Simulation summary

CaBe2N2 (space group I4/mcm) / r2SCANh / volume 11 Å³ per atom
Zr36Cd15In3N19 (space group P-6m2) / DFT (r2SCAN) / volume 17 Å³ per atom
Tc3Co (space group Pmm2) / DFT (r2SCAN) / volume 13 Å³ per atom
K3Zr8O8N4 (space group P-3m1) / DFT (r2SCAN) / volume 14 Å³ per atom
FrRu2P2 (space group Amm2) / DFT (r2SCAN) / volume 25 Å³ per atom
Sc2Ti6TaN9 (space group P-31m) / DFT (r2SCAN) / volume 10 Å³ per atom
LiRhZnSn (space group F-43m) / r2SCAN+rVV10 / volume 15 Å³ per atom
Ca2Ag17 (space group R-3m) / DFT (r2SCAN) / volume 20 Å³ per atom